Calculated properties

At the scalar-relativistic Hartree-Fock level, the Re + Os system (two neutral atoms in free space) (lowest state found, E(AB) − E(A) − E(B)) (remark: not checked against measurements) shows an interatomic potential at 0.45 Å of 7511.4 eV, an interatomic potential at 0.5 Å of 5283.8 eV, an interatomic potential at 0.6 Å of 2661.5 eV, an interatomic potential at 0.7 Å of 1449.0 eV, an interatomic potential at 0.8 Å of 825.1 eV and an interatomic potential at 0.9 Å of 482.7 eV.